Computed values

Calculations on the gas-phase reaction Hf(CH3O)3Cp + SiF(OH)(OSiH3)2 → Hf(OSiF(OSiH3)2)(CH3O)2Cp + CH3OH (second reactant: a molecular model of a silanol beside a fluoride; surface modeled: silica) with ωB97X-D3(BJ) yield an interatomic distance R(Hf-O) of the newly created bond in the first product of 2.00 angstrom, a Mayer bond order between the newly bonded Hf and O atoms in the first product of 0.84, a Hirshfeld charge of Hf in the first product of 0.75 e, a length of the new hydrogen–oxygen bond in the second reaction product of 0.96 angstrom and a H–O Mayer bond order in the second product (new bond) of 0.98. With ωB97M-V/SMD//B3LYP-D4 with 12 explicit outer waters plus a DLPNO-CCSD(T) correction found without them, we obtain for the aqueous equilibrium [TeO(OH)5]⁻ + C2H4O2 ⇌ [TeO(C2H3O2)(OH)4]⁻ + H2O (ligand, in any protonation state: acetate) (remark: not checked against measurements, and ωB97M-V/SMD's mean absolute error on binding constants is 1.8 log units) a logarithmic equilibrium constant log K at 25 °C of -0.3. Calculations on CHFCl2⁻(g, loosely bound complex) → CFCl2(g) + H⁻(g) with ωB97M-V//ωB97X-D3(BJ) (remark: not checked against measurements) yield a fragmentation energy at 0 K of 4.07 eV. Calculations on intermetallic Zr5AlPb3 [P6_3/mcm] (r2SCAN-optimized geometry) with r²SCAN + spin-orbit coupling yield a v_F (Fermi-surface average) of 3.11 ×10⁵ m/s. Calculations on Si on Y's site next to a vacancy of O in cubic Y2O3 [Ia-3] (in its lowest form at each charge) with DD-r²SCAN (remark: not checked against measurements) yield a minimum principal component of the elastic dipole tensor, charge state +1, Fermi level at the valence band maximum (positive for expansion) of -12.2 eV, an intermediate principal value of the elastic dipole tensor (positive = expansive) for charge state +1, Fermi level at the VBM of -8.2 eV and a maximum principal elastic dipole, charge +1, E_F − E_VBM = 0 (positive for expansion) of -6.6 eV. Calculations on the etch step (*Ge)GeCl3 → *GeCl + GeCl2(g) (GeCl2 leaving; once the site has reacted with 2 Cl2) on Si0.5Ge0.5(100) 2×1 with a single Cl bonded to each dimer atom (Ge site with initial bonds d(Ge–Cl) = 2.17, 2.17 and 2.18 Å, d(Ge–Ge) = 2.57 Å, A_cell = 1.22 nm²) with r²SCAN+rVV10 (remark: this method missed its lab check on desorption; includes the strain of a crowded layer; one random arrangement of the alloy) yield a reaction energy including product desorption of 0.28 eV and a desorption energy of the product molecule of 0.48 eV. Calculations on a neutral Ar atom interacting with a neutral Mo atom in vacuum (state: lowest found, energy reference: free atoms) with scalar-relativistic LDA (remark: not checked against measurements) yield a two-body interaction energy at 0.25 Å separation of 8130.5 eV, a two-body interaction energy at 0.3 Å separation of 5363.7 eV, a two-body interaction energy at 0.35 Å separation of 3738.2 eV, a two-body interaction energy at 0.4 Å separation of 2608.5 eV, a two-body interaction energy at 0.45 Å separation of 1859.0 eV and a two-body interaction energy at 0.5 Å separation of 1367.1 eV. With r²SCAN+rVV10, we obtain for the band of the O-H stretch of hydrogen-bonded OH bonded to two Hf (the 2nd highest in wavenumber of 3 such; one mode per cell) at the reacting site after the step (O)2HfCl2* + H2O → (O)2HfCl(OH)* + HCl (earlier: HfCl4 binds at O-H and loses Cl as HCl, then the grafted group loses Cl as HCl to another O-H) on HfO2(-111) (monoclinic, hydroxylated, terminal OH 2.3/nm², bridging OH 2.3/nm²) (in-plane cell area of 1.3 nm²) (remark: not checked against measurements; the product may have lower forms) an infrared band strength per cell for out-of-plane polarisation of 28 km/mol. With HSE06, we obtain for interstitial H in amorphous InGaZnO4 (Fermi level at the conduction band minimum, against ½H2) (remark: a learned potential made the glass; the activation energy is too high, to judge by measurements) a SD over samples of E_f,min + E_m,LR, q = +1 of 0.07 eV. Calculations on the reaction V(SH)2(g) → V(SH)(g) + SH(g) with B2GP-PLYP-D3(BJ)//ωB97X-D3(BJ) (remark: not checked against measurements) yield a bond dissociation energy (BDE) at 0 K of 3.52 eV. With rev-vdW-DF2, we obtain for the reaction CH3OH* → CH3* + OH* on Al-terminated θ-CuAl2(001) a TS C···O distance (bond cleavage) of 2.14 angstrom, a transition-state imaginary-mode wavenumber with immobile slab atoms, sign dropped of 322 1/cm, a net Bader charge of the adsorbate at the transition state of -0.61 e and an E_ZPE(TS) − E_ZPE(IS) of -0.17 eV. With B2GP-PLYP-D3(BJ)//ωB97X-D3(BJ), we obtain for gaseous InCl3(CO) (name: carbonyltrichloroindium) (remark: not checked against measurements; the ion is at best metastable) an adiabatic electron affinity (AEA) of 1.98 eV and a vertical detachment energy of the anion of 3.02 eV. With r²SCAN, we obtain for an H atom (neighbours In at 1.86 Å (which has 5 O), In at 1.90 Å (5 O); nearest O at 2.35 and 2.46 Å) at an O vacancy holding one H (charge 0; as H on metal; the missing O was bonded to 3 In and 1 Ga; nearest metals In at 1.8 Å, In at 1.9 Å, In at 2.5 Å, In at 3.3 Å and In at 3.4 Å) in a-In–Ga–Zn–O with cation ratio In:Ga:Zn = 4:1:1 (remark: not checked against measurements; a learned potential made the glass; it may ionize in a larger cell; this form is never the stable one in HSE06) an isotropic part of the ¹H hyperfine tensor of 17.8 MHz, a principal value of A(¹H) with the smallest magnitude of 16.6 MHz, a ¹H A-tensor principal value (middle by absolute value) of 17.2 MHz and a ¹H hyperfine coupling tensor principal component (largest in magnitude) of 19.5 MHz. Calculations on monoclinic (P21/c) HfO2 with Ta on 6.25% of the cation sites and N on 3.12% of the anion sites (stress-free, one quasi-random Hf30Ta2O62N2 cell) with PBEsol (remark: not checked against measurements) yield a ⟨ε_∞⟩ of 5.14. With ωB97M-V/SMD//B3LYP-D4 with 12 explicit outer waters plus a DLPNO-CCSD(T) correction found without them, we obtain for the aqueous equilibrium [CrO2(OH)2] + H2O2 ⇌ [CrO2(O2)(H2O)] + H2O (ligand, in any protonation state: peroxide) (remark: not checked against measurements, and ωB97M-V/SMD's mean absolute error on binding constants is 1.8 log units; a large T1 diagnostic; a species often fell apart among outer waters) a logarithmic equilibrium constant log K at 25 °C of 10.6. With B2GP-PLYP-D3(BJ)//ωB97X-D3(BJ), we obtain for the gas-phase dissociative ionization e⁻ + SnCl3(OEt) → SnCl2(OEt)⁺ + Cl + 2 e⁻ (remark: not checked against measurements) a thermochemical threshold E_th(0 K) of 11.71 eV. Calculations on oxygen vacancy near the a-HfO2/a-InGaZn4O7 interface (0.8 Å into the amorphous HfO2 from interface 2, total charge 0, reaction: the O vacancy + H2 → 2 H on its cations) with HISS (remark: one path at one site in one model; may include a change elsewhere in the stack; not checked against measurements) yield an E_TS − E_FS of 1.63 eV. With HSE06 on r²SCAN geometries, we obtain for the strontium titanium oxide SrTiO3 [Pm-3m] (cubic perovskite, (001)[110] shear, remaining stress components relaxed) (remark: the same calculation in r2SCAN missed its lab check; in r2SCAN the structure is unstable, or nearly so, even before it's strained; earlier instabilities weren't tested) a theoretical shear strength estimated at the r2SCAN peak-stress strain of 32.9 GPa. Calculations on cleavage of nitrogen from surface-bound CH3N, with CH3 and N both staying adsorbed, on CoSi2(111) terminated by silicon with r²SCAN+rVV10//rev-vdW-DF2 (remark: not checked against measurements; the surface itself rearranges) yield a ΔE_rxn (species adsorbed separately) of 0.07 eV. Calculations on the gas-phase reaction ZnH(vinyl) → ZnH + vinyl with a collision-limit estimate on CCSD(T)//PBE0-D3(BJ) (remark: not checked against measurements) yield a common logarithm of an upper bound on the high-pressure-limit rate constant in s⁻¹ at 200 °C of -21.0, a common logarithm of an upper bound on the high-pressure-limit rate constant in s⁻¹ at 300 °C of -14.3 and a common logarithm of an upper bound on the high-pressure-limit rate constant in s⁻¹ at 400 °C of -9.5. With transition-state theory on rev-vdW-DF2//r²SCAN+rVV10, we obtain for the reaction Hf(NMe2)4 → Hf(NMe2)3* + NMe2* (Hf(NMe2)4 = tetrakis(dimethylamido)hafnium) on pristine C54-TiSi2(001) (surface cell area 1.57 nm², p = 10 Pa) (remark: this method missed its lab check on sticking probabilities; the slab has a lower form) an E_a(from adsorbed state, 250 °C) in the Arrhenius rate law of 0.59 eV, a log10(k/s⁻¹) from the adsorbed state at 250 °C of 7.0, a log10 of the backward rate constant (s⁻¹) at 250 °C of 4.4 and a log₁₀ of the forward reaction rate per surface site (s⁻¹) at 250 °C, back reaction ignored of 4.1. Calculations on a single iridium adatom on a bare MgO(100) surface with transition-state theory on r²SCAN+rVV10 (remark: this method missed its lab check on barriers; assumes that the spin changes freely along the path) yield a rate constant k_hop(25 °C) per path, easiest direction of 300 s⁻¹, a rate constant k_hop(100 °C) per path, easiest direction of 26000 s⁻¹, a rate constant k_hop(250 °C) per path, easiest direction of 4.2e+06 s⁻¹ and a rate constant k_hop(400 °C) per path, easiest direction of 6.9e+07 s⁻¹. With PBE0-D3(BJ)/SMD//B3LYP-D4, we obtain for the aqueous cleavage of the In-O bond of [In(OH)3-OSi(OH)3]⁻ (a cluster model of a silicate of In) by acid hydrolysis with H3O⁺ (with 3 extra water molecules treated explicitly, 1 mol L⁻¹ etchant, via hydrolysis) (remark: this method missed its lab check; the metal has fewer neighbors than in many solids, so may react far more easily than its film; the metal may hold too few waters; ωB97M-V's barriers on metals are below measured ones; forms with a further bridge, which can be much lower, were left out) an effective activation Gibbs energy at 25 °C (maximum rise above the lowest preceding minimum, reactants included) of 33.4 kJ mol⁻¹ and a lg(k/s⁻¹) per bond from Eyring theory at 25 °C and c(etchant) = 1 mol/L of 6.9. With ωB97M-V/SMD//B3LYP-D4 with 12 explicit outer waters, we obtain for the reaction [Sr(H2O)9]²⁺ + C4H4O6²⁻ ⇌ [Sr(C4H4O6)(H2O)6] + 3 H2O in aqueous solution (ligand, in any protonation state: L-tartrate) (remark: this method missed its lab check; the method's mean absolute error on like measurements is 1.8 log units) a log₁₀ K_bind (25 °C) of -0.9 and a ΔG°_rxn(25 °C) of 5.0 kJ mol⁻¹. Calculations on a Si dangling bond (backed by three N) near the interface of SiO2 on Si3N4 (model 2) (2.4 Å into the amorphous Si3N4 from interface 2) with TASK (remark: one site in one model; the same calculation in HSE06 missed its lab check) yield a thermodynamic transition level ε(0/-1) relative to the valence band maximum of amorphous Si3N4 of 2.31 eV. Calculations on electron-impact ion-pair formation from gas-phase Zr(SiCl3)Cl3 giving rearranged Zr(SiCl3)Cl2⁺ and Cl⁻ with B2GP-PLYP-D3(BJ)//ωB97X-D3(BJ) (remark: not checked against measurements) yield a thermochemical threshold E_th(0 K) of 7.86 eV. With transition-state theory on optB88-vdW//r²SCAN+rVV10, we obtain for the reaction N-H* + Ta(NMe2)5 → N-Ta(NMe2)4* + HNMe2 (Ta(NMe2)5 = pentakis(dimethylamido)tantalum) on a-Si3N4 with 4.3 NH2/nm² and 4.3 NH/nm² (surface cell area 1.16 nm², p = 10 Pa) (remark: not checked against measurements; its edge-sharing tetrahedra may be unusually reactive; one patch of a glass that a learned potential made; the slab has a lower form) a 250 °C desorption rate constant of the gaseous product, as log10(k/s⁻¹) of 12.9. Calculations on the reaction ScI3* + H* → ScI2* + HI* on Al/Sc-terminated Al3Sc(111) with r²SCAN+rVV10//rev-vdW-DF2 (remark: this method puts whole depositions too far uphill) yield a ΔE_rxn (species adsorbed separately) of 2.62 eV. With PBEsol + Landauer transport, we obtain for the fcc Ir(111) / Si-terminated fluorite NiSi2(111) junction (sequence from the lowest layer up, 13:7 near-coincidence of surface cells, strains within 1.4%, 5° rotation between one crystal's close-packed rows and the next's) (remark: the same calculation in r2SCAN missed its lab check on sharp joins of pure metals; an idealized interface) a specific resistance of 2.09 fΩ m², an average reflection probability R for electrons incident from the lower Ir side of 82.8 %, an average electron reflection probability on incidence from the upper NiSi2 of 51.1 % and an areal Landauer conductance of 0.3199 ×10¹⁵ S/m². With r²SCAN+rVV10, we obtain for tetragonal P42/nmc ZrO2 with Al and Mo substituting 12.5% and 6.25% of the cations, respectively (stress-free, Zr26Al4Mo2O64 SQS supercell, one configuration) (remark: the tetragonal cell is distorted, and is tetragonal only on average) a theoretical density of 5.771 g/cm^3 and an effective IR-active phonon frequency of 272 1/cm. With r²SCAN-D4//ωB97X-D3(BJ), we obtain for gaseous VOCl (name: chlorooxovanadium) (remark: not checked against measurements) a vertical ionization potential of 9.01 eV, a vertical EA of 1.81 eV, an adiabatic electron affinity (AEA) of 1.96 eV and a vertical detachment energy of the anion of 2.02 eV. Calculations on the reaction Cl* + H* → HCl(g) (recombinative desorption) at neighbouring atoms of two dimers in one row (Ge-Cl and Ge-H) on otherwise clean Ge(001)-2×1, with one B atom as the first atom's partner in its dimer (2.56 nm² cell) with r²SCAN+rVV10 yield a d(Cl–H) at the TS (bond formed) of 1.49 angstrom, a R(Ge-H) in the transition-state geometry, bond broken of 1.94 angstrom, a R(Ge-Cl) in the transition-state geometry, bond broken of 2.61 angstrom and a lower limit of the transition-state imaginary frequency of 303 1/cm.